First-principles data

vdW-DF3-opt2 gives Sr2RhPtSi2 [#115] an atomic volume of 23 Å^3/atom.